First-principles data

Calculations on a C atom (in C2H6Al; bonded to 3 H and Al; one of 2 alike) of reacted AlMe3 (split into C2H6Al (on O) and CH3 (on Si)) on dried amorphous SiO2, with strained, exposed Si and 1.4 free OH per nm² (coverage 0.69 per nm²) with r2SCAN+rVV10 (remark: one small patch, and a learned potential made the glass; the surface is metastable, as it has a lower form; other products may be lower) yield a min. C-H bond distance of 1.09 Å, a maximum bond distance r_max(C–H) of 1.10 Å, a r(C-Al) of 1.95 Å and a height h above the top non-H atom of the adsorbate-free slab of 1.2 Å.